DFT results

The initial uptake of (cyclopentadienyl)tris(dimethylamido)hafnium with no inhibitor on (100)-oriented Cu2O carrying 5.6 OH/nm² in bridge sites (simulating copper's native oxide) relative to an amorphous SiO2 substrate carrying 4.1 OH/nm² (precursor supplied at 10 Pa) was studied in transition-state theory on HSE06-D3(BJ)//r²SCAN+rVV10 (no better than guessing on published processes) (remark: r2SCAN+rVV10 missed its lab check on sticking probabilities; first steps on ideal surfaces, not a film's selectivity; one patch of a glass that a learned potential made; the slab has a lower form; this approach missed its lab check on selectivity), where its orders of magnitude in uptake-rate ratio, oxidized Cu over SiO2, at 150 °C equals 0.0, its orders of magnitude in uptake-rate ratio, oxidized Cu over SiO2, at 250 °C equals 0.0 and its orders of magnitude in uptake-rate ratio, oxidized Cu over SiO2, at 350 °C equals -0.1.